Calculated properties

Within r2SCAN, mercuric sulfate (HgSO4) (Pmn2_1) is found to have a mean on-site force constant Φii of Hg of 108 N/m, a mean on-site force constant Φii of S of 1132 N/m and a mean on-site force constant Φii of O of 339 N/m.
Cs4Mn3Cl10 (I4/mmm) (for T = 300 K) was studied in r2SCAN+U+rVV10, where its median phonon mean free path for heat conduction equals 7.5 nm, its median heat-carrier speed equals 1.8 km/s and its median heat-carrier lifetime equals 4.2 ps.
CaCrO(AsO4) (C2/c) (at 600 K) was studied in r2SCAN+U, where its median phonon mean free path for heat conduction equals 5.9 nm, its median heat-carrier speed equals 3.6 km/s and its median heat-carrier lifetime equals 1.4 ps.
Within HSE06 + spin-orbit coupling, mobile electrons in vacancy-ordered double perovskite cesium hexabromoplatinate is found to have a thermopower S with 1e+18 carriers/cm³ at 300 K of -508 μV/K, a thermopower S with 1e+19 carriers/cm³ at 300 K of -312 μV/K, a thermopower S with 1e+20 carriers/cm³ at 300 K of -135 μV/K and a thermopower S with 1e+21 carriers/cm³ at 300 K of -34 μV/K.
Within r2SCAN + spin-orbit coupling, mobile electrons in W2NiB2 (Immm) (remark: The undoped crystal's own electrons and holes change the coefficient by 10 μV/K or more up to 10²¹ per cm³ at 300 K, up to 10²¹ at 600 K and up to 10²¹ at 900 K, and the second set's often at heavier doping and lower temperature too. Those values, of which some even have their sign reversed, hang on the overlap, and on giving electrons and holes the same relaxation time. r2SCAN can close a real gap. HSE06 gives these bands no gap) is found to have a peak thermoelectric power factor per relaxation time at 300 K of 0.25 ×10¹⁰ W/(m K² s), a peak thermoelectric power factor per relaxation time at 600 K of 0.13 ×10¹⁰ W/(m K² s) and a peak thermoelectric power factor per relaxation time at 900 K of 0.22 ×10¹⁰ W/(m K² s).
Within r2SCAN, gadolinium scandate (GdScO3) (R-3) is found to have a r.m.s. amplitude of thermal vibration of Gd along the c-axis at T = 298 K of 0.073 Å, a Gd RMS displacement ⊥ c at 298 K of 0.071 Å, a r.m.s. amplitude of thermal vibration of Sc along the c-axis at T = 298 K of 0.071 Å, a Sc RMS displacement ⊥ c at 298 K of 0.064 Å, a r.m.s. amplitude of thermal vibration of O along the c-axis at T = 298 K of 0.085 Å and an O RMS displacement ⊥ c at 298 K of 0.079 Å.
Sc4OsCl4 (C2/c) (for T = 600 K) was studied in r2SCAN, where its phonon thermal conductivity (κph) equals 1.5 W/(m K), its kL (no isotope scattering) equals 1.5 W/(m K), its lattice thermal conductivity at a grain size of 100 nm equals 1.3 W/(m K), its thermal diffusivity α (lattice only) equals 0.80 mm²/s, its volumetric specific heat at constant volume equals 1.85 MJ/(m³ K) and its specific-heat-weighted anharmonic phonon linewidth in percent of frequency equals 4.4.
Mobile electrons in Ca3MgO4 (Cmmm) was studied in r2SCAN + spin-orbit coupling, where its peak thermoelectric power factor per relaxation time at 300 K equals 7.4 ×10¹⁰ W/(m K² s), its peak thermoelectric power factor per relaxation time at 600 K equals 26 ×10¹⁰ W/(m K² s) and its peak thermoelectric power factor per relaxation time at 900 K equals 52 ×10¹⁰ W/(m K² s).
Within r2SCAN, GdRh3C (Pm-3m) is found to have a mean phonon frequency ⟨ω⟩ for Gd atoms of 115 cm-1, a mean phonon frequency ⟨ω⟩ for Rh atoms of 134 cm-1 and a mean phonon frequency ⟨ω⟩ for C atoms of 445 cm-1.
Within r2SCAN+rVV10, Cd2ZnSe3 (Imm2) is found to have a one-dimensional rms displacement of Cd atoms at 0 K of 0.047 Å, a one-dimensional rms displacement of Zn atoms at 0 K of 0.050 Å and a one-dimensional rms displacement of Se atoms at 0 K of 0.045 Å.
magnesium selenite (MgSeO3) (Pnma) was studied in r2SCAN, where its mean on-site force constant Φii of Mg equals 125 N/m, its mean on-site force constant Φii of Se equals 544 N/m and its mean on-site force constant Φii of O equals 223 N/m.
Ag2PO3F (C2/c) was studied in r2SCAN, where its mean on-site force constant Φii of Ag equals 51 N/m, its mean on-site force constant Φii of P equals 964 N/m, its mean on-site force constant Φii of O equals 318 N/m and its mean on-site force constant Φii of F equals 203 N/m.
Within r2SCAN, SrCaMgP2 (Cmc21) is found to have a powder SHG coefficient of 7.30 pm/V, a largest second-harmonic generation d coefficient for all-parallel polarisations of 11.5 pm/V and a Miller's delta of 0.032 pm/V.
Ba3MgPtO6 (R-3c) was studied in r2SCAN, where its r.m.s. amplitude of thermal vibration of Ba along the c-axis at T = 298 K equals 0.082 Å, its Ba RMS displacement ⊥ c at 298 K equals 0.077 Å, its r.m.s. amplitude of thermal vibration of Mg along the c-axis at T = 298 K equals 0.075 Å, its Mg RMS displacement ⊥ c at 298 K equals 0.082 Å, its r.m.s. amplitude of thermal vibration of Pt along the c-axis at T = 298 K equals 0.056 Å and its Pt RMS displacement ⊥ c at 298 K equals 0.059 Å.
SrCaTeSe (R3m) was studied in r2SCAN+rVV10 and r2SCAN, where its largest squared electromechanical coupling factor for thickness-shear vibration equals 0.2 %, its max. e31,f (clamped film) equals 0.06 C/m² and its largest piezoelectric energy harvesting (PEH) figure of merit equals 0.04 GPa.
Ca2GaVO6 (P2_1/c) (for T = 300 K) was studied in r2SCAN, where its phonon thermal conductivity (κph) equals 4.1 W/(m K), its kL (no isotope scattering) equals 4.1 W/(m K), its lattice thermal conductivity at a grain size of 100 nm equals 3.5 W/(m K), its thermal diffusivity α (lattice only) equals 1.4 mm²/s, its volumetric specific heat at constant volume equals 3.03 MJ/(m³ K) and its specific-heat-weighted anharmonic phonon linewidth in percent of frequency equals 4.0.